Computed values

Compound; Space group; System; Functional; Remark; Result
MnNbS₄; Amm2, orthorhombic; biaxially strained by +1.6% in the (100) plane; DFT-PBE; doubtful; density of states within about 0.4 eV of the Fermi level 0.438 states/eV per atom
VTaNbC₃; Cm, monoclinic; -; AM05; -; density of states within about 0.4 eV of the Fermi level 0.429 states/eV per atom
HfTi₃Nb₂N₆; P4/mmm, tetragonal; -; TPSS; -; density of states within about 0.4 eV of the Fermi level 0.424 states/eV per atom
SnSi3; P3m1; at 1.5 GPa; DFT-PBEsol; -; density of states within about 0.4 eV of the Fermi level 0.176 states/eV per atom
Sn₆C₅Ge; P3m1, trigonal; -; r2SCAN+rVV10; -; density of states within about 0.4 eV of the Fermi level 0.165 states/eV per atom
Ti8C5; R-3m; -1.5% biaxial strain in the (0001) plane; DFT-PBE; -; "density of states within about 0.4 eV of the Fermi level 0.508 states/eV per atom; energy relative to the unstrained cell 7.497 meV/atom; mean in-plane stress, positive in tension -6.474 GPa"
ZrCo₆Ge₆; P6/mmm, hexagonal; -; DFT-r2SCAN; -; density of states within about 0.4 eV of the Fermi level 0.559 states/eV per atom
TiF3; Pm-3m; -; WC; -; "density of states within about 0.4 eV of the Fermi level 0.523 states/eV per atom; spin polarisation near the Fermi level 96.74 %; largest spin moment on one atom 0.915 μB"
In₂GaTe₂S₂; Pm, monoclinic; +2% [100] uniaxial strain; PBE+D3(BJ); -; "density of states within about 0.4 eV of the Fermi level 0.268 states/eV per atom; energy relative to the unstrained cell 1.136 meV/atom; uniaxial stress, positive in tension 0.683 GPa"
W₂MoS₉; P3̄m1, trigonal; -; DFT-r2SCAN; -; density of states within about 0.4 eV of the Fermi level 0.605 states/eV per atom
TaCoAl₁₀; R3̄, rhombohedral; -; DFT-PBEsol; -; density of states within about 0.4 eV of the Fermi level 0.353 states/eV per atom
TiMo₃Fe₈; P3m1, trigonal; ε = -1.5% along [0001], all other strain components zero; DFT (LDA); -; "density of states within about 0.4 eV of the Fermi level 1.342 states/eV per atom; energy relative to the unstrained cell 4.030 meV/atom; uniaxial stress, positive in tension -7.956 GPa"
SnMoSe4; P-3m1; at 2 GPa; PBE+D3(BJ); -; density of states within about 0.4 eV of the Fermi level 0.284 states/eV per atom
Ti3MoSi8; Amm2; -; BLYP; -; density of states within about 0.4 eV of the Fermi level 0.469 states/eV per atom
CeIr₃; R3̄m, rhombohedral; -; PBEsol+SOC; doubtful: the average over energy may be far from the value at the Fermi level itself, and can even change the other way; density of states within about 0.4 eV of the Fermi level 1.907 states/eV per atom
Mo₂SbTe₃; P3m1, trigonal; -; DFT-PBE; -; density of states within about 0.4 eV of the Fermi level 0.758 states/eV per atom
V₂CoNiSi₈; R3m, rhombohedral; (0001) biaxial strain, ε_∥ = +2%, ε_⊥ = 0; DFT-PBE; -; "density of states within about 0.4 eV of the Fermi level 0.489 states/eV per atom; energy relative to the unstrained cell 11.60 meV/atom; mean in-plane stress, positive in tension 6.281 GPa"
Lu₄PdGe₈; Pmm2, orthorhombic; pressure: 5 GPa; MS2; -; density of states within about 0.4 eV of the Fermi level 0.331 states/eV per atom
W₃ReS₆Se₂; P3m1, trigonal; -; PBE+D3(BJ); -; "density of states within about 0.4 eV of the Fermi level 0.241 states/eV per atom; spin polarisation near the Fermi level 17.65 %; largest spin moment on one atom 0.373 μB"
W2GeSiO8; Pmmm; -; r2SCAN+rVV10; doubtful; density of states within about 0.4 eV of the Fermi level 0.318 states/eV per atom
Hf₃NbO₈; P4̄m2, tetragonal; -; DFT (LDA); doubtful; density of states within about 0.4 eV of the Fermi level 0.262 states/eV per atom
MoWN₂; P3m1, trigonal; biaxially strained by +1% in the (101̄0) plane; DFT-PBE; -; "density of states within about 0.4 eV of the Fermi level 0.477 states/eV per atom; energy relative to the unstrained cell 4.717 meV/atom; mean in-plane stress, positive in tension 7.377 GPa"
Co3NiSi8; C2/m; +2.4% biaxial strain in the (100) plane; DFT-PBE; -; "density of states within about 0.4 eV of the Fermi level 0.300 states/eV per atom; mean in-plane stress, positive in tension 7.261 GPa"
Hf₄AlN₃; P6₃/mmc, hexagonal; -; DFT-PBEsol; -; density of states within about 0.4 eV of the Fermi level 0.221 states/eV per atom
Ta₂Mo₂SeTe₇; Pm, monoclinic; -; optB88-vdW; -; density of states within about 0.4 eV of the Fermi level 0.469 states/eV per atom
Sr4Bi3; I-43d; +2.4% uniaxial strain along [111], other dimensions held; DFT-PBEsol; doubtful; density of states within about 0.4 eV of the Fermi level 0.552 states/eV per atom
Hf₂WVO₈; Cmmm, orthorhombic; biaxially strained by -1% in the (100) plane; DFT-PBEsol; -; "density of states within about 0.4 eV of the Fermi level 0.495 states/eV per atom; spin polarisation near the Fermi level 57.77 %; largest spin moment on one atom 1.665 μB; energy relative to the unstrained cell 3.845 meV/atom; mean in-plane stress, positive in tension -5.439 GPa"
AuBi; P3m1; -; DFT-PBE; -; density of states within about 0.4 eV of the Fermi level 0.471 states/eV per atom
MoCrO₄; Cmm2, orthorhombic; +2% [100] uniaxial strain; DFT-PBE; -; "density of states within about 0.4 eV of the Fermi level 0.277 states/eV per atom; largest spin moment on one atom 2.517 μB; energy relative to the unstrained cell 5.770 meV/atom; uniaxial stress, positive in tension 9.049 GPa"
NbRu₃O₈; Cmmm, orthorhombic; pressure: 2 GPa; DFT-r2SCAN; -; density of states within about 0.4 eV of the Fermi level 0.493 states/eV per atom
Rh6B2Sn5; P-62m; +1.6% uniaxial strain along [11-20], other dimensions held; DFT-PBEsol; -; "density of states within about 0.4 eV of the Fermi level 0.312 states/eV per atom; energy relative to the unstrained cell 3.079 meV/atom; uniaxial stress, positive in tension 4.006 GPa"
NiO (nickel oxide); -; 2D slab; DFT (LDA); -; "density of states within about 0.4 eV of the Fermi level 0.858 states/eV per atom; mean in-plane Young's modulus of the sheet 112.5 N/m"